Simulation summary

Formula	Case	Functional	Remark	Quadrupole coupling eQVzz/h of ⁹³Nb [MHz]
baddeleyite-type HfO2	aluminum–niobium defect pair (Al_Hf–Nb_Hf), charge +1, spin 1/2, about C1 symmetry, nucleus: Nb with 7 O at 1.94 to 2.27 Å, part of the defect, 4.04 Å from the atom with the most spin	PBEsol on HSE06 geometries	not checked against measurements; a lower, rearranged state exists	-82.7